gas-phase dissociative ionization e⁻ + Ti(NMe2)3 → Ti(NMe2)2 + NMe2⁺ (rearranged) + 2 e⁻ / PBE0-D3(BJ)//ωB97X-D3(BJ) (remark: not checked against measurements) / minimum energy thermochemically required for the reaction at 0 K: 9.32 eV
gallium vacancy in the vicinity of the interface between a pseudomorphic In0.5Ga0.5As layer and InP(001), 2.3 Å deep in In0.5Ga0.5As, measured from interface 1, 4-fold coordinated by As / TASK (remark: one site in one model; the defect moves or rebonds away from this site; not converged with the cell's size; the same calculation in HSE06 missed its lab check) / Et − Ev (+1/-2), In0.5Ga0.5As: 0.35 eV
hexagonal GaN (space group #186), Zn replacing Ga at an edge-type threading dislocation with an a-type Burgers vector, Burgers vector 1/3⟨11-20⟩, line along [0001], glide plane (1-100), core structure: 5/7 ring, one defect per 10.4 Å of line / r²SCAN / dNN(Zn) at the dislocation core, q = +1: 1.88 Å / Löwdin Q(Zn), core site, charge state +1: 1.46 e / distance of the lowest-energy site from the dislocation core centre, charge state +1: 1.4 Å / excess Voronoi volume of its most stable site in the clean dislocation core, for charge state +1: 13.2 %
H interstitial defect in amorphous InGaZnO4, model 4 (168 atoms/cell), Fermi level at EC, reservoir ½H2 / r²SCAN (remark: a learned potential made the glass; the activation energy is too high, to judge by measurements) / sum of the lowest formation energy and the long-range migration barrier, charge +1: 0.16 eV
fifth transition state in the aqueous cleavage of the Si-O bond of SiF3-OGa(OH)2(H2O) (a cluster model of a silicate of Ga) by HF, 3 further explicit waters, etchant at 1 mol/L, associative path; at this point: Si-O breaks / B3LYP-D4/C-PCM / Si-O bond distance (bond to the leaving group): 2.846 Å / imaginary frequency magnitude: 69 cm⁻¹
tetragonal Ti2N (space group #136), substitutional Cr impurity at the Ti site / r²SCAN (remark: not checked against measurements) / dissolution energy of Cr with elemental bulk Cr and Ti as reference states: 1.73 eV
added Ti atom in a-HfAl2O5, Fermi energy at midgap / PBEsol on r2SCAN geometries (remark: not checked against measurements; a learned potential made the glass) / most stable charge state: 4 e
Ga-Zn-O in the amorphous phase (Ga:Zn at. ratio 2:1), Zn atom (bonded to 4 O; 3.42 Å from the defect) at an O vacancy (charge 0; the missing O was bonded to 3 Ga; nearest metals Ga at 1.6 Å, Ga at 1.7 Å, Zn at 3.4 Å, Zn at 3.4 Å and Ga at 3.5 Å) / HSE06 on r2SCAN geometries (remark: such values missed their lab check; a learned potential made the glass; includes a lasting rearrangement of the glass; the sign means little, as η is near 1) / ⁶⁷Zn C_Q: -12.7 MHz
tetragonal HfAl3 (space group #139), unsupported (112) film with a thickness of 1.88 nm, made, TiAl3-type structure, 8 atomic layers, 300 K, conduction along [11-1] / r²SCAN (remark: not checked against measurements) / width-normalized ballistic conductance at ΔEF = -0.2 eV: 9.00 G₀/nm / width-normalized ballistic conductance at ΔEF = -0.1 eV: 8.04 G₀/nm / width-normalized ballistic conductance at ΔEF = +0.1 eV: 8.50 G₀/nm / width-normalized ballistic conductance at ΔEF = +0.2 eV: 7.86 G₀/nm
fluorinated monoclinic HfO2(-111), with 18.3 F per nm², reaction Hf(PMe3)2* + 4 F* → Hf vacancy + HfF4(PMe3)2(g) at a top Hf atom (originally bonded to 6 F; already out on the surface, 6.3 Å from its lattice site), in a rebuilt form of the surface, 1.31 nm² cell / rev-vdW-DF2//r2SCAN+rVV10 (remark: not checked against measurements; a state may be metastable; the surface has many rebuilt forms, and lower ones may exist; the surface is metastable, as it has a lower form) / ΔE_des of the etch product: 3.22 eV
hexagonal BN, substitutional Be impurity at the B site, at the measured lattice, charge 0, spin 1/2, about C2v symmetry, nucleus: N with 3 B at 1.44 to 1.45 Å, 4.24 Å from the atom with the most spin / HSE06 / ¹⁴N Fermi contact hyperfine constant: 1.90 MHz / ¹⁴N dipolar HFCC A_dip (A∥ = A_iso + 2A_dip): 2.32 MHz / ¹⁴N nuclear quadrupole coupling constant: 0.28 MHz / EFG asymmetry (Vxx − Vyy)/Vzz: 0.67 / integrated spin magnetization in the atom's Voronoi volume: 0.043 electrons / atomic s spin population ρs (PAW sphere): 0.001 electrons
gas-phase formation of Si(CH3)3(OCH2CH3) and HCl from SiCl(CH3)3 and CH3CH2OH by protonolysis / transition-state theory with Eckart tunneling on CCSD(T)//ωB97X-D3(BJ) (remark: the same calculation in ωB97M-V missed its lab check on rates) / log10 k at 100 °C (high-pressure limit, k in cm³ molecule⁻¹ s⁻¹): -28.6 / log10 k at 200 °C (high-pressure limit, k in cm³ molecule⁻¹ s⁻¹): -25.8 / log10 k at 300 °C (high-pressure limit, k in cm³ molecule⁻¹ s⁻¹): -24.0 / log10 k at 400 °C (high-pressure limit, k in cm³ molecule⁻¹ s⁻¹): -22.6
wurtzite AlN (space group P63mc), Sr on Al's site, net spin 1 μB at charge 0 and 0 μB at charge -1 / HSE06 (remark: such values missed their lab check) / ΔE_rel at q = 0, initial geometry q = -1: 0.72 eV / Huang–Rhys factor S for relaxation in charge state 0 from the geometry of charge state -1: 18 / 1D effective phonon energy ħΩ, charge 0, 0/-1 CCD: 32 meV / ΔE_rel at q = -1, initial geometry q = 0: 0.85 eV / Huang–Rhys factor S for relaxation in charge state -1 from the geometry of charge state 0: 21 / 1D effective phonon energy ħΩ, charge -1, 0/-1 CCD: 35 meV
hydroxylated (0001) surface of hexagonal La2O3 with 10.0 OH groups per square nanometer, band of the Hf-O stretch of OH bonded to Hf and two La (mixed with the skeletal bend at La bonded to eight O; one mode per cell) at the reacting site after the step O-HfCl3* + H2O → O-HfCl2(OH)* + HCl (earlier: HfCl4 binds at O-H and loses Cl as HCl), cell covering 1.2 square nanometres / rev-vdW-DF2 (remark: such values missed their lab check in r2SCAN+rVV10; one of several forms of this termination; the product may have lower forms; less sure, as it couples to atoms that were held) / harmonic vibrational wavenumber ν̃: 463 cm⁻¹
hexagonal MoC (space group #187), F bound to the C vacancy, F adjacent to 6 Mo and 8 C, including the cost of creating the vacancy, HF as F source with H2 as by-product, elemental reservoir for the removed C / PBEsol on rescaled r2SCAN geometries (remark: not checked against measurements) / heat of solution without zero-point correction: 2.57 eV / ΔE_sol (with r2SCAN ZPE correction): 2.52 eV
reaction Ni(acac)2* → Ni(CH3C(O)CC(CH3)O)(acac)* + H* on Al/Ni-terminated NiAl(110) precovered with 1.8 CH3CH(CH2)CH3 per nm², 1.64 nm² cell, acac: acetylacetonate / optB88-vdW//rev-vdW-DF2 (remark: the same calculation in rev-vdW-DF2 missed its lab check on clean surfaces' barriers) / forward activation barrier from the adsorbed reactant: 2.09 eV / coverage-induced shift of the transition-state energy from its clean-surface value, both relative to the gas phase: -0.24 eV